- IrNi3Y2Si4 (No. 115): DFT-r2SCAN stiffness coefficient c11 270 GPa, stiffness coefficient c12 77.9 GPa, stiffness coefficient c13 126 GPa, stiffness coefficient c33 250 GPa, stiffness coefficient c44 104 GPa, stiffness coefficient c66 80.3 GPa
- PbFr2Cl6 (No. 225): r2SCAN + spin-orbit coupling hole-band spin splitting 0.00 meV, spin-splitting parameter α of the valence band 0.00 eV Å, SOC-induced conduction-band spin splitting 0.00 meV, conduction band spin splitting parameter αc 0.00 eV Å
- Sr2CoP2O8 (No. 14): r2SCAN+U separation of the two highest valence bands in the VBM spin channel 0.00 eV, absolute energy difference between the majority- and minority-spin VBMs 0.02 eV
- Ga2Np (No. 191): DFT-r2SCAN theoretical E_gap 0.00 eV